Compound; Symmetry; System; Method; Result
Pr2IrAg; P21/m; (001) surface, sites: 1; RPA, on RPBE's structures; H adsorption energy (RPA) -0.28 eV
L10 PtZn; P4/mmm; (101) surface, sites: 1; RPA, on RPBE's structures; "H adsorption energy (RPA) -0.42 eV; S adsorption energy (RPA) -1.19 eV; ΔΔE_ads(H − S) at the RPA level 0.77 eV"
tetragonal LiNi2Ga3; P4/mmm; (001) slab, sites: 2; RPA, on RPBE's structures; H adsorption energy (RPA) -0.41 eV
HfZn3; Pm-3m; (111) surface, sites: 1; RPA, on RPBE's structures; H adsorption energy (RPA) -0.41 eV
tetragonal NbVO5; P4/n; (001) slab, sites: 1; the study of adsorption in the RPA (on RPBE's orbitals and r2SCAN+rVV10's structures); H adsorption energy (RPA) 0.08 eV
monoclinic cobalt monogermanide; -; (100) slab, sites: 1; RPA, on RPBE's structures; "H adsorption energy (RPA) -0.65 eV; S adsorption energy (RPA) -1.36 eV; ΔΔE_ads(H − S) at the RPA level 0.71 eV"